{"compound": "PdAl2", "space_group": "Fm-3m", "system": "-0.5% biaxial strain in the (110) plane", "method": "HSE12s", "electronic density of states near the Fermi level (within about 0.2 eV) [states/eV per atom]": 0.328, "Fermi velocity averaged over the Fermi surface [10⁵ m/s]": 12.42, "strain energy [meV/atom]": 0.526, "mean biaxial stress (tension positive) [GPa]": -1.014}
{"compound": "Co2Pt", "space_group": "C2/m", "system": "spins parallel", "method": "PBEsol", "net magnetic moment μ [Bohr magnetons per atom]": 1.2}
{"compound": "GaSr3", "space_group": "P4/mmm", "method": "HSE06", "volume [Å3/atom]": 42}
{"compound": "La2RhPt3Sn4", "space_group": "P-4m2", "method": "PBEsol", "calculated band gap E_g [eV]": 0.0}
{"compound": "RhSr2CdO5", "space_group": "Immm", "system": "(001) plane strained biaxially by -2.25%", "method": "PBEsol+DMFT", "largest local d moment surviving at long times in the paramagnet [Bohr magnetons]": 0.225, "maximum equal-time d-shell moment [Bohr magnetons]": 1.343, "quasiparticle mass enhancement factor m*/m_b": 1.268}
{"compound": "Ti3Co4Al", "space_group": "P4/mmm", "method": "LDA", "remark": "doubtful: it includes the strain energy of another functional's geometry", "formation energy from the elements [eV/atom]": -0.5}
{"compound": "Ca2PtNi3P4", "space_group": "P-4m2", "method": "PBEsol", "crystallographic density D_x [g/cc]": 6.523, "average nearest-neighbour interatomic distance [Å]": 2.421, "length of lattice vector a [Å]": 3.964, "c [Å]": 9.316, "mean distance d_avg of the 4 nearest atoms from the Pt site [Å]": 2.396}
{"compound": "Al7P4As3", "space_group": "R3m", "method": "GFN1-xTB (tight binding)", "stiffness matrix element C44 [GPa]": 28.30, "Poisson's ratio (Voigt–Reuss–Hill average)": 0.292, "Vickers hardness predicted by an empirical model [GPa]": 5.015, "polycrystalline longitudinal elastic wave velocity v_l [km/s]": 6.171, "polycrystalline shear wave velocity [km/s]": 3.346, "Debye characteristic temperature from elastic data [K]": 399.8}